Calculated properties

Task: estimate the transition-state theory on r2SCAN+rVV10 result for the etch step (*Ge)2(*GeH)Ge(SH) + H2O(g) → (*Ge)(*GeH)Ge(OH)(SH) + *GeH (H2O breaking the Ge-Ge back bond) on Ge(100)-(2×1) bearing one H and one SH per dimer, with the SH groups lined up along one side of the row (initial geometry of the site Ge: Ge–S 2.26 Å, Ge–Ge 2.45, 2.46 and 2.50 Å, 1.28 nm² in-plane cell) (remark: this method missed its lab check on barriers).
Answer: log10 r (r in s⁻¹ per free site) from the gas phase at 1 Torr, 25 °C -18.5, log10 r (r in s⁻¹ per free site) from the gas phase at 1 Torr, 250 °C -9.8, log10 r (r in s⁻¹ per free site) from the gas phase at 1 Torr, 600 °C -5.0, log10 of the first-order rate constant in s⁻¹ for reaction of the adsorbed reactant at 25 °C -15.2, log10 of the first-order rate constant in s⁻¹ for reaction of the adsorbed reactant at 250 °C -3.6 and log10 of the first-order rate constant in s⁻¹ for reaction of the adsorbed reactant at 600 °C 2.6